Q: What does r2SCAN give for Ta substituting for Ga in chalcopyrite CuGaSe2 (space group I-42d) (1 in 10)?
A: The total magnetic moment per cell is 2 μB and the maximum spin magnetic moment on a single atom is 1.109 μB.

Task: estimate the r2SCAN result for P substituting for S (site 2 of 2) in Na3BS3 (space group C2/c) (1 in 12).
Answer: total magnetic moment per cell 1 μB and maximum spin magnetic moment on a single atom 0.268 μB

Q: What does PBEsol give for In substituting for V in α-TeVO4 (space group P21/c) (1 in 8)?
A: The total magnetic moment per cell is 6 μB and the maximum spin magnetic moment on a single atom is 0.776 μB.

Task: estimate the PBEsol result for Ni_Ga in hexagonal GaInO3 (1 in 8).
Answer: total magnetic moment per cell 1 μB and maximum spin magnetic moment on a single atom 0.717 μB

Task: estimate the PBEsol result for neutral Vac_P (site 1 of 2) in triclinic CaNa2P2O7 (space group P-1, No. 2) (48-atom cell).
Answer: total magnetic moment per cell 5 μB and maximum spin magnetic moment on a single atom 1.405 μB

Q: What does optPBE-vdW give for Lu_Ca in scheelite-type MoCaO4 (space group I41/a, No. 88) (25% Lu)?
A: The total magnetic moment per cell is 0.999 μB and the maximum spin magnetic moment on a single atom is 0.299 μB.

Q: What does r²SCAN+D3(BJ) give for Cl_S (site 1 of 3) in wurtzstannite ZnCu2GeS4 (1 in 16)?
A: The total magnetic moment per cell is 1 μB and the maximum spin magnetic moment on a single atom is 0.195 μB.

Q: What does PBEsol give for Bi_Mg in cubic MgO2 (1 in 16)?
A: The total magnetic moment per cell is 1 μB and the maximum spin magnetic moment on a single atom is 0.432 μB.

Q: What does vdW-DF-cx give for Br_O (4-fold site) in monoclinic BaSiP2O8 (space group C2/m, No. 12) (1 in 24)?
A: The total magnetic moment per cell is 1 μB and the maximum spin magnetic moment on a single atom is 0.426 μB.

Q: What does PBEsol give for NaAl11N12 (space group R3) (far pair) (remark: doubtful: the cell, or its vacuum, may be too small for this result)?
A: The total magnetic moment per cell is 2 μB and the binding energy Eb of the defect pair (negative for attraction) is -1.069 eV.

Q: What does PBEsol give for Ir_V in monoclinic VScO4 (space group C2/c, No. 15) (1 in 4) (remark: doubtful: it relaxed to a cell whose proportions differ from the given one's by over 8%)?
A: The total magnetic moment per cell is 2 μB and the maximum spin magnetic moment on a single atom is 0.725 μB.

Q: What does SOGGA11 give for Cd substituting for Zr in orthorhombic CaZrO3 (space group Pnma) (1 in 8) (remark: doubtful: the moment doesn't fit the electron count, so bands are partly filled on this k-mesh)?
A: The total magnetic moment per cell is 1.772 μB and the maximum spin magnetic moment on a single atom is 0.214 μB.

Q: What does r²SCAN+rVV10 give for N_O in rhombohedral GaLuB2O6 (space group R-3, No. 148) (16.7% N)?
A: The total magnetic moment per cell is 1 μB and the maximum spin magnetic moment on a single atom is 0.506 μB.

Task: estimate the r2SCAN result for neutral Vac_Cd (site 3 of 8) in triclinic Cd8S4SeTe3 (space group P1, No. 1) (32-atom cell) (remark: doubtful: the moment doesn't fit the electron count, so bands are partly filled on this k-mesh).
Answer: total magnetic moment per cell 0.667 μB and maximum spin magnetic moment on a single atom 0.221 μB

Q: What does PBEsol give for W_Si in hafnon (HfSiO4) (1 in 8)?
A: The total magnetic moment per cell is 2 μB.

Q: What does r2SCAN give for neutral Pt_Fe in rhombohedral Ni4PtFe3 (space group R-3m, No. 166) (32-atom cell) (remark: doubtful)?
A: The total magnetic moment per cell is 46.68 μB.

Q: What does r²SCAN+D3(BJ) give for As_Se (site 2 of 2) in monoclinic Se2S (space group P21, No. 4) (1 in 24)?
A: The total magnetic moment per cell is 1 μB and the maximum spin magnetic moment on a single atom is 0.330 μB.

Q: What does LDA give for a neutral Cu-on-S antisite in KCuS (space group P63/mmc) (24-atom cell) (remark: doubtful)?
A: The total magnetic moment per cell is 0.000 μB and the maximum spin magnetic moment on a single atom is 0.000 μB.

Task: estimate the r²SCAN+D3(BJ) result for In_Cd (next to 1 S and 3 Se) in trigonal Cd2Mg2S3Se (space group P3m1, No. 156) (1 in 8) (remark: doubtful: the moment doesn't fit the electron count, so bands are partly filled on this k-mesh).
Answer: total magnetic moment per cell 0.778 μB and maximum spin magnetic moment on a single atom 0.192 μB

Q: What does r2SCAN give for neutral Rh_i in trigonal RhCsSe2 (space group P-3m1, No. 164) (36-atom cell)?
A: The total magnetic moment per cell is 1 μB and the maximum spin magnetic moment on a single atom is 0.473 μB.

Task: estimate the r2SCAN result for Ru_Ta in orthorhombic Ta2O5 (space group Cmmm, No. 65) (1 in 8).
Answer: total magnetic moment per cell 3 μB

Q: What does r²SCAN+D3(BJ)-ATM give for neutral Vac_As in orthorhombic AuCs2As (space group Cmcm, No. 63) (32-atom cell) (remark: doubtful: the moment doesn't fit the electron count, so bands are partly filled on this k-mesh)?
A: The total magnetic moment per cell is 0.695 μB and the maximum spin magnetic moment on a single atom is 0.032 μB.

Task: estimate the BEEF-vdW result for a neutral Mn-on-Pd antisite in MnPdO4 (space group P21/c) (36-atom cell).
Answer: total magnetic moment per cell 2.999 μB and maximum spin magnetic moment on a single atom 2.609 μB

Task: estimate the PBEsol result for C_N (site 1 of 7) in rhombohedral Al5Ga2N7 (space group R3m, No. 160) (4.76% C) (remark: doubtful).
Answer: total magnetic moment per cell 0.985 μB and maximum spin magnetic moment on a single atom 0.255 μB